Simulation summary

[TASK] W_Hf defect near the amorphous HfO₂/1L WSe₂ interface, site in the amorphous HfO₂ film, 5.9 Å off interface 1, CN = 7 (O) (remark: one site in one model; the same calculation in HSE06 missed its lab check): transition level above valence band of monolayer WSe2 (+2/+1) = 0.33 eV, transition level above valence band of monolayer WSe2 (+1/0) = 0.41 eV